Calculated properties

* monoclinic CaWO₄ (C2/c), S at the O position (SO), 1 out of 16: DD-r2SCANH calculated widest gap near the Fermi level 5.031 eV, calculated gap between filled and empty levels 5.031 eV